Simulation summary

Calculations on a (100)-oriented surface of MgPtGa3 [I4mm, #107] (7.6 Å film) with vdW-DF-cx (remark: doubtful: it includes the strain energy of another functional's geometry) yield a surface energy of 1.09 J/m². With PET-OMat-S (machine-learned potential), we obtain for Pt5In2Ga [Pbam] a formation energy of -0.47 eV per atom. Calculations on the neutral lanthanum vacancy in La2AgCu3As4 [P-4m2, #115] (30-atom cell, from the pure elements) with r2SCAN meta-GGA yield a formation energy of 3.84 eV. Calculations on Cu4Ag2PdIn3Sn2 [Pm] with PET-OMAD-S (machine-learned potential) yield a formation energy of 0.03 eV per atom.